First-principles data

Q: What does HSE06 ΔSCF on r²SCAN geometries give for a Ga atom (neighbours O at 1.95, 1.98, 1.99, 1.99 and 2.01 Å; H at 1.75 Å; nearest metal In at 2.97 Å; 1.75 Å from the defect) at an O vacancy holding one H (charge -1; as H on metal; the missing O was bonded to 2 In and 1 Ga; nearest metals Ga at 1.5 Å, In at 2.0 Å, In at 2.6 Å, In at 3.2 Å and Ga at 3.2 Å) in amorphous In-Ga oxide (In:Ga = 2:1) (remark: not checked against measurements; a learned potential made the glass; it may ionize in a larger cell; metals trap two of the electrons, and in HSE06 such forms are almost never as stable as charge +1; without the cell's charged background, about 0.2 eV higher per unit of positive charge)?
A: The E_B(Ga 2p) − ⟨E_B(Ga 2p, defect-free film)⟩ is -0.49 eV.

Q: What does r²SCAN ΔSCF give for a Ga atom (with a share of the trapped electrons; neighbours O at 1.84, 1.90 and 1.91 Å; nearest metal Ga at 2.43 Å; 4.59 Å from the defect) at an O vacancy holding one H (charge -1; as H on metal; the missing O was bonded to 2 In and 1 Ga; nearest metals In at 1.6 Å, Ga at 2.4 Å, In at 2.4 Å, Ga at 2.8 Å and Zn at 3.1 Å) in non-crystalline In–Ga–Zn oxide with [In]:[Ga]:[Zn] = 2:3:1 (remark: not checked against measurements; a learned potential made the glass; metals trap two of the electrons, and in HSE06 such forms are almost never as stable as charge +1; without the cell's charged background, about 0.2 eV higher per unit of positive charge)?
A: The E_B(Ga 2p) − ⟨E_B(Ga 2p, defect-free film)⟩ is -0.40 eV.

Q: What does HSE06 ΔSCF on r²SCAN geometries give for a Ga atom (neighbours O at 1.82, 1.95, 2.05 and 2.18 Å; H at 1.54 Å; nearest metal Ga at 2.74 Å; 1.54 Å from the defect) at an O vacancy holding one H (charge -1; as H on metal; the missing O was bonded to 1 In and 2 Ga; nearest metals Ga at 1.5 Å, In at 1.6 Å, Ga at 2.3 Å, Ga at 3.3 Å and In at 3.4 Å) in amorphous In-Ga-O with In:Ga = 1:2 (remark: not checked against measurements; a learned potential made the glass; metals trap two of the electrons, and in HSE06 such forms are almost never as stable as charge +1; without the cell's charged background, about 0.2 eV higher per unit of positive charge)?
A: The E_B(Ga 2p) − ⟨E_B(Ga 2p, defect-free film)⟩ is 0.08 eV.

Q: What does LAK ΔSCF on r²SCAN geometries give for a Ga atom (with a share of the trapped electrons; neighbours O at 1.89, 1.92 and 2.00 Å; nearest metal In at 2.75 Å; 1.61 Å from the defect) at an O vacancy with one H 2.3 Å away (charge -1; as H on metal; the missing O was bonded to 1 In, 2 Ga and 1 Zn; the metals nearest to the vacant site are Ga at 1.6 Å, In at 1.7 Å, Ga at 2.5 Å, Zn at 2.6 Å and In at 3.7 Å) in non-crystalline In–Ga–Zn oxide with [In]:[Ga]:[Zn] = 1:2:1 (remark: not checked against measurements; a learned potential made the glass; metals trap two of the electrons, and in HSE06 such forms are almost never as stable as charge +1; without the cell's charged background, about 0.2 eV higher per unit of positive charge)?
A: The E_B(Ga 2p) − ⟨E_B(Ga 2p, defect-free film)⟩ is -0.91 eV.